Computed values

Q: What does DFT (PBEsol) give for the point defect Ti(In) (site 3 of 3) in ordered In0.75Ga0.25P (P1) (substitution level 1/12) (remark: doubtful: the moment doesn't fit the electron count, so bands are partly filled on this k-mesh)?
A: The total spin magnetic moment of the cell is 0.833 μ_B and the maximum local spin moment is 0.519 μ_B.

Task: estimate the PBE+D3 result for the neutral point defect V(Al) in ordered Ga0.5Al0.5As (P3m1) (36-atom simulation cell, -0.8% equibiaxial strain parallel to (0001)) (remark: doubtful).
Answer: total spin magnetic moment of the cell 0.007 μ_B and maximum local spin moment 0.001 μ_B

Task: estimate the DFT (PBEsol) result for the point defect Sb(Se) in ordered CdSe0.5Te0.5 (P-4m2) (12.5% Sb doping) (remark: doubtful).
Answer: total spin magnetic moment of the cell 0.252 μ_B and maximum local spin moment 0.038 μ_B

Q: What does DFT-LDA give for the neutral point defect V(Ga) in hexagonal GaN (supercell of 36 atoms) (remark: doubtful: the moment doesn't fit the electron count, so bands are partly filled on this k-mesh)?
A: The total spin magnetic moment of the cell is 2.859 μ_B and the maximum local spin moment is 0.234 μ_B.

Q: What does DFT-LDA give for the point defect W(I) in LiIO3 (P3) (substitution level 1/6)?
A: The total spin magnetic moment of the cell is 0.966 μ_B and the maximum local spin moment is 0.147 μ_B.

Q: What does rVV10 give for the point defect O(F) in K2PtF6 (potassium platinum fluoride) (P-3m1) (16.7% O doping)?
A: The total spin magnetic moment of the cell is 1 μ_B and the maximum local spin moment is 0.517 μ_B.

Q: What does r2SCAN+rVV10 give for the neutral point defect V(O) in theophrastite (H2NiO2) (supercell of 45 atoms)?
A: The total spin magnetic moment of the cell is 18 μ_B and the maximum local spin moment is 1.694 μ_B.

Task: estimate the DFT (PBEsol) result for the neutral point defect H(i) in β-Si3N4 (P6_3/m) (supercell of 28 atoms) (remark: doubtful: the run may have ended in a false, metastable or unconverged electronic or spin state).
Answer: total spin magnetic moment of the cell 0.000 μ_B and maximum local spin moment 0.000 μ_B

Q: What does SCAN give for the point defect Sn(Al) (site 2 of 3) in ordered Ga0.5Al1.5O3 (R3) (16.7% Sn doping) (remark: doubtful)?
A: The total spin magnetic moment of the cell is 0.952 μ_B.

Task: estimate the r2SCAN+rVV10 result for the point defect Bi(Mo) (next to 2 Se and 4 Te) in MoSeTe (Pmma) (substitution level 1/8) (remark: doubtful: the moment doesn't fit the electron count, so bands are partly filled on this k-mesh).
Answer: total spin magnetic moment of the cell 0.555 μ_B and maximum local spin moment 0.076 μ_B

Task: estimate the DFT (PBEsol) result for the point defect O(H) in LaH2F (P6/mmm) (12.5% O doping) (remark: doubtful).
Answer: total spin magnetic moment of the cell 0.125 μ_B and maximum local spin moment 0.023 μ_B

Q: What does DFT (PBEsol) give for the neutral point defect V(Zn) (site 2 of 4) in ordered Mg0.2Zn0.8O (R3m) (supercell of 30 atoms) (remark: doubtful: the moment doesn't fit the electron count, so bands are partly filled on this k-mesh)?
A: The total spin magnetic moment of the cell is 1.838 μ_B and the maximum local spin moment is 0.305 μ_B.

Task: estimate the DFT-LDA result for the point defect Ga(Ge) (site 2 of 2) in ordered Si0.5Ge2.5N4 (I-4) (20% Ga doping) (remark: doubtful: the moment doesn't fit the electron count, so bands are partly filled on this k-mesh).
Answer: total spin magnetic moment of the cell 0.896 μ_B and maximum local spin moment 0.122 μ_B

Q: What does DFT (PBEsol) give for Sn substituting for P in beta-CrPO4 (Cmcm) (25% Sn) (remark: not the ground state)?
A: The total spin magnetic moment of the cell is 11 μ_B and the maximum local spin moment is 2.722 μ_B.

Task: estimate the PBE+D3(BJ) result for the point defect Sn(Ga) in GaNO4 (I-4) (substitution level 1/4).
Answer: total spin magnetic moment of the cell 1 μ_B and maximum local spin moment 0.312 μ_B

Task: estimate the LAK result for a neutral Hf vacancy in HfZrO4 (C2/m) (36-atom cell).
Answer: total spin magnetic moment of the cell 4 μ_B and maximum local spin moment 0.715 μ_B